{"formula": "AgBiSeS", "sg": "P2/m", "xc": "r2SCAN+D4", "energy of mixing from AgBiSe2 and AgBiS2 in the R-3m structure [meV/atom]": 9.178}